DFT results

gas-phase reaction Sn(tBu)(NMe2)3 + HF → SnF(NMe2)3 + isobutane
functional: r2SCAN-D4//PBE0-D3(BJ)
remark: not checked against measurements; the barrier from the reactants' complex may be much higher
ΔH‡ (298 K), one step, relative to separated reactants: 75.6 kJ mol⁻¹

W (Im3̄m, cubic), uniaxial tension along [111] superimposed on a constant hydrostatic pressure of 4 GPa, other stress components relaxed, stress and strain relative to the hydrostatic state
functional: r2SCAN
volumetric strain at a tensile strain of 1%: 0.4 %
volumetric strain at a tensile strain of 2.5%: 1.0 %
volumetric strain at a tensile strain of 5%: 2.0 %
volumetric strain at a tensile strain of 7.5%: 3.0 %
volumetric strain at a tensile strain of 10%: 3.9 %
volumetric strain at a tensile strain of 12.5%: 5.0 %

HfN (Fm-3m), Zn on Hf's site
functional: RPBE on r2SCAN geometries
remark: not checked against measurements
Zn impurity formation energy, referenced to bulk Zn and bulk Hf: 3.11 eV

H-terminated Si(110) (one H per top-layer Si atom), reaction Si-H* + SiH3Cl → Si-Cl* + SiH4, supercell area 1.25 nm², p_gas = 10 Pa
functional: transition-state theory on rev-vdW-DF2//r2SCAN+rVV10
remark: this method missed its lab check on sticking probabilities
Arrhenius activation energy Ea with the adsorbed state as initial state, T = 250 °C: 1.72 eV
log10 of the first-order rate constant for reaction of the adsorbed species, in s⁻¹, at 250 °C: -5.2
log10 of the rate constant of the reverse reaction in s⁻¹ at 250 °C: -6.6
decadic logarithm of the reaction probability per incident molecule at 250 °C: -18.9